Formula; Symmetry; Case; Theory; Remark; Result; experiment
Pd3Au2Sn3; R-3m; -; DFT-HSE06; -; "polycrystalline shear modulus in the Voigt-Reuss-Hill approximation 21.15 GPa; polycrystalline Young's modulus (Hill) 59.60 GPa; elastic tensor component C11 118.9 GPa; elastic tensor component C12 91.92 GPa; elastic tensor component C13 98.24 GPa; elastic tensor component C33 196.5 GPa"; -
tetragonal Ga2CuPS2; I-4m2, #119; -; PET-MAD-S 1.6 (machine-learned potential); -; "polycrystalline shear modulus in the Voigt-Reuss-Hill approximation 37.86 GPa; polycrystalline Young's modulus (Hill) 97.54 GPa; elastic tensor component C11 138.8 GPa; elastic tensor component C12 32.59 GPa; elastic tensor component C13 60.18 GPa; elastic tensor component C33 107.5 GPa"; -
cubic YbKBr3; Pm-3m, #221; -; DFT-PBEsol; 4f levels left out; "polycrystalline shear modulus in the Voigt-Reuss-Hill approximation 12.46 GPa; polycrystalline Young's modulus (Hill) 32.09 GPa; elastic tensor component C11 60.73 GPa; elastic tensor component C12 7.45 GPa; elastic tensor component C44 7.07 GPa"; -
trigonal In3PAsSb; P3m1, #156; -; PET-OMat-S (machine-learned potential); -; "polycrystalline shear modulus in the Voigt-Reuss-Hill approximation 20.90 GPa; polycrystalline Young's modulus (Hill) 54.22 GPa; elastic tensor component C11 75.65 GPa; elastic tensor component C12 29.70 GPa; elastic tensor component C13 26.60 GPa; elastic tensor component C33 83.66 GPa"; -
monoclinic ordered Ge0.3Si0.7; Cm, #8; -; PET-OMat-S (machine-learned potential); -; "polycrystalline shear modulus in the Voigt-Reuss-Hill approximation 56.55 GPa; polycrystalline Young's modulus (Hill) 136.4 GPa; Poisson's ratio νH in the Hill approximation 0.206; empirically predicted hardness HV 8.539 GPa; polycrystalline longitudinal sound velocity 6.872 km s⁻¹; isotropic aggregate VS 4.182 km s⁻¹"; -
trigonal Zn2HgS2Se; P3m1, #156; -; MACE-MPA-0 (machine-learned potential); -; "polycrystalline shear modulus in the Voigt-Reuss-Hill approximation 20.55 GPa; polycrystalline Young's modulus (Hill) 54.73 GPa; elastic tensor component C11 81.88 GPa; elastic tensor component C12 33.45 GPa; elastic tensor component C13 38.00 GPa; elastic tensor component C33 110.6 GPa"; -
monoclinic AlIn2P2As; Cm, #8; using the In2GaP2As cell parameters; PET-MAD-S 1.6 (machine-learned potential); -; "polycrystalline shear modulus in the Voigt-Reuss-Hill approximation 33.95 GPa; polycrystalline Young's modulus (Hill) 86.95 GPa; Poisson's ratio νH in the Hill approximation 0.280; polycrystalline longitudinal sound velocity 5.016 km s⁻¹; isotropic aggregate VS 2.771 km s⁻¹; θD^el 315.9 K"; -
Ti7Ga2O6; C2/m; -; PET-OMat-S (machine-learned potential); -; "polycrystalline shear modulus in the Voigt-Reuss-Hill approximation 84.09 GPa; polycrystalline Young's modulus (Hill) 214.6 GPa; Poisson's ratio νH in the Hill approximation 0.276; polycrystalline longitudinal sound velocity 7.212 km s⁻¹; isotropic aggregate VS 4.010 km s⁻¹; θD^el 579.5 K"; -
cubic PdNiV6; Pm-3, #200; -; SevenNet-l3i5 (machine-learned potential); -; "polycrystalline shear modulus in the Voigt-Reuss-Hill approximation 47.97 GPa; polycrystalline Young's modulus (Hill) 132.9 GPa; elastic tensor component C11 256.0 GPa; elastic tensor component C12 162.5 GPa; elastic tensor component C44 48.80 GPa; Poisson's ratio νH in the Hill approximation 0.386"; -
Ag; -; -; PET-MAD-S 1.6 (machine-learned potential); -; "polycrystalline shear modulus in the Voigt-Reuss-Hill approximation 30.03 GPa; polycrystalline Young's modulus (Hill) 80.52 GPa; Poisson's ratio νH in the Hill approximation 0.341; polycrystalline longitudinal sound velocity 3.479 km s⁻¹; isotropic aggregate VS 1.711 km s⁻¹; θD^el 220.5 K"; shear modulus = 28 GPa (fcc), Young's modulus = 75.8 GPa (fcc, average), Poisson's ratio = 0.37 (fcc), longitudinal speed of sound = 3600 m/s (typical value), transverse speed of sound = 1610 m/s, or 1.61 km/s (298 K), Debye temperature = 225 K (bulk)
monoclinic BiLi2LaS4; P2/m, #10; -; MACE-MPA-0 (machine-learned potential); -; "polycrystalline shear modulus in the Voigt-Reuss-Hill approximation 19.06 GPa; polycrystalline Young's modulus (Hill) 49.80 GPa; Poisson's ratio νH in the Hill approximation 0.307; polycrystalline longitudinal sound velocity 3.889 km s⁻¹; isotropic aggregate VS 2.053 km s⁻¹; θD^el 242.1 K"; -
PoSbBr; P3m1; -; PET-MAD-S 1.6+D3(BJ) (machine-learned potential); -; "polycrystalline shear modulus in the Voigt-Reuss-Hill approximation 13.24 GPa; polycrystalline Young's modulus (Hill) 34.47 GPa; elastic tensor component C11 50.06 GPa; elastic tensor component C12 17.04 GPa; elastic tensor component C13 21.79 GPa; elastic tensor component C33 39.97 GPa"; -
monoclinic ordered MnTa0.5Nb0.5O4; P2, #3; -; SevenNet-0 (machine-learned potential); -; "polycrystalline shear modulus in the Voigt-Reuss-Hill approximation 53.99 GPa; polycrystalline Young's modulus (Hill) 144.3 GPa; Poisson's ratio νH in the Hill approximation 0.337; polycrystalline longitudinal sound velocity 5.939 km s⁻¹; isotropic aggregate VS 2.946 km s⁻¹; θD^el 437.6 K"; -
β-cristobalite-type GeO2; I-42d; -; Hartree-Fock; -; "polycrystalline shear modulus in the Voigt-Reuss-Hill approximation 25.70 GPa; polycrystalline Young's modulus (Hill) 60.29 GPa; elastic tensor component C11 80.25 GPa; elastic tensor component C12 -18.58 GPa; elastic tensor component C13 22.77 GPa"; GeO2 (amorphous, vitreous): shear modulus = 18.1 GPa (298 K), Young's modulus = 45 GPa (77 K)
rhombohedral CrTa7; R-3m, #166; -; SevenNet-l3i5 (machine-learned potential); -; "polycrystalline shear modulus in the Voigt-Reuss-Hill approximation 29.01 GPa; polycrystalline Young's modulus (Hill) 83.02 GPa; elastic tensor component C11 230.9 GPa; elastic tensor component C12 169.7 GPa; elastic tensor component C13 190.5 GPa; elastic tensor component C33 246.0 GPa"; -
Pt3Ni7; Amm2; -; PET-OMat-S (machine-learned potential); -; "polycrystalline shear modulus in the Voigt-Reuss-Hill approximation 82.86 GPa; polycrystalline Young's modulus (Hill) 219.4 GPa; Poisson's ratio νH in the Hill approximation 0.324; polycrystalline longitudinal sound velocity 4.877 km s⁻¹; isotropic aggregate VS 2.488 km s⁻¹; θD^el 359.0 K"; -